{"compound": "Mg4NiO5", "space_group": "C2/m", "method": "vdW-DF2", "net magnetization [μ_B/atom]": 0.2}
{"compound": "Co3Ag2Cu2", "space_group": "I4mm", "method": "HISS", "net magnetization [μ_B/atom]": 0.9}
{"compound": "monoclinic FeAsO4", "system": "(001) slab, 11.0 Å thick film", "method": "vdW-DF", "remark": "not the ground state", "net magnetization [μ_B/atom]": 0.7}
{"compound": "Pt6Ni5P", "space_group": "Immm", "system": "(010) surface, 10.4 Å film", "method": "DFT-PBEsol", "net magnetization [μ_B/atom]": 0.3}
{"compound": "orthorhombic CrCoAs2", "space_group": "Pmn2_1", "system": "(100) slab, 3.5 Å thick film", "method": "PBEsol+SOC", "net magnetization [μ_B/atom]": 0.6}
{"compound": "Fe2NiSe4", "system": "thin (001)-oriented layer, thickness of about 10 Å, with substitution of the outermost Se by Te", "method": "DFT-r2SCAN", "remark": "doubtful", "net magnetization [μ_B/atom]": 0.6}
{"compound": "rhombohedral Co3Fe", "space_group": "R-3m", "system": "(11-20) slab, 3.7 Å thick film", "method": "DFT-r2SCAN", "net magnetization [μ_B/atom]": 2.2}
{"compound": "orthorhombic Au10MoRe", "space_group": "Imm2", "method": "WC", "net magnetization [μ_B/atom]": 0.1}
{"compound": "tetragonal Al2GaFe3", "space_group": "P4/mmm", "method": "HISS", "net magnetization [μ_B/atom]": 0.9}
{"compound": "Fe2Co2Ni", "space_group": "I4mm", "system": "(110) surface, 3.5 Å film", "method": "DFT-r2SCAN", "net magnetization [μ_B/atom]": 2.2}
{"compound": "tetragonal Cu8Co", "space_group": "I4/mmm", "system": "(001) slab, 7.1 Å thick film", "method": "vdW-DF-C09", "net magnetization [μ_B/atom]": 0.1}
{"compound": "RbCrSe2", "space_group": "P-3m1", "system": "(11-20) surface, 7.6 Å film", "method": "rSCAN", "net magnetization [μ_B/atom]": 0.8}
{"compound": "orthorhombic Ru2ScKO6", "space_group": "Imm2", "system": "(100) slab, 5.6 Å thick film", "method": "DFT-r2SCAN", "net magnetization [μ_B/atom]": 0.4}
{"compound": "MnIr5", "space_group": "Cmmm", "method": "DFT-HSE06", "net magnetization [μ_B/atom]": 0.4}
{"compound": "tetragonal Al4Co5Fe", "space_group": "P4/mmm", "system": "(110) slab, 6.0 Å thick film", "method": "DFT-PBEsol", "net magnetization [μ_B/atom]": 0.5}
{"compound": "Ta2Nb2CrN5", "space_group": "I4mm", "system": "(110) surface, 6.5 Å film", "method": "r²SCAN+rVV10", "remark": "not the ground state", "net magnetization [μ_B/atom]": 0.3}